PBEsol predicts that O6 Pb1 Sr1 Ti2 (Amm2, orthorhombic) (-3% (001) biaxial strain) (remark: doubtful) has an electron effective mass of 0.90 m_0.
r2SCAN predicts that O5 Ta1 V1 (Pnma, orthorhombic) has an electron effective mass of 0.73 m_0.
r2SCAN gives Al1 B1 P2 (P3m1, trigonal) (+2% (0001) biaxial strain) an electron effective mass of 0.40 m_0.
RPBE predicts that Al1 In5 P6 (Cm, monoclinic) has an electron effective mass of 0.09 m_0.
BLYP gives diphosphorus pentasulfide (Fdd2, orthorhombic) an electron effective mass of 0.64 m_0.
PBE+D3(BJ) predicts that hafnium tetrachloride (P2/c, monoclinic) (uniaxial strain ε = -1% along [001]) (remark: doubtful) has an electron effective mass of 2.59 m_0.
PW91 predicts that Al1 Ga1 In1 N3 (Cmc2_1, orthorhombic) has an electron effective mass of 0.18 m_0.
PBE predicts that chalcopyrite copper aluminum sulfide (in the CuGaS2 lattice) has an electron effective mass of 0.21 m_0. Measurements on unstrained CuAlS2 (I-42d) find an electron mass of 0.12 m_e (single crystal, exciton reflectivity analysis).
LDA gives Mg1 O2 Zn1 (P-3m1, trigonal) (uniaxial strain ε = -2.4% along [11-20]) an electron effective mass of 0.30 m_0.
PBE predicts that GeSi7 (I-42m) (on the lattice of SnSi7) has an electron effective mass of 0.35 m_0.
r2SCAN+D3(BJ) predicts that Al2 S1 Se1 (R3m, rhombohedral) has an electron effective mass of 0.50 m_0.
r2SCAN predicts that O6 Sc2 Sr1 Ti1 (R32, rhombohedral) has an electron effective mass of 1.20 m_0.